First-principles data

At the r2SCAN + spin-orbit coupling level, conduction electrons in CaHfO3 (calcium hafnate) in R-3c shows a Seebeck coefficient at 600 K (doping 1e+18 per cm³) of -560 μV/K, a Seebeck coefficient at 600 K (doping 1e+19 per cm³) of -365 μV/K, a Seebeck coefficient at 600 K (doping 1e+20 per cm³) of -192 μV/K and a Seebeck coefficient at 600 K (doping 1e+21 per cm³) of -95 μV/K.